Simulation summary

Compound & System & Method & Remark & Ionization potential [eV] \\
\hline
In4Se3S & sheet, +4% biaxial strain in its plane & PBE & doubtful & 5.80 \\
WMoO6 & sheet, -1% uniaxial strain in its plane, at right angles to a shortest lattice vector & HSE06@PBE & doubtful & 9.83 \\